First-principles data

1. CsH2I [Pmmn], +1.6% biaxial strain in the (001) plane: mBEEF average volume per atom 34.0 Å³/atom
2. Sr2SiF8 [No. 12], uniaxially strained by +2% along [001]: r2SCAN total energy per atom referenced to zero strain 1.950 meV atom⁻¹, tension-positive uniaxial stress 2.177 GPa
3. AuCu [Pmma]: HSE12s computed band gap 0.00 eV
4. MgGa2SeSTe2 [No. 1]: LDA effective mass of electrons 0.18 m_0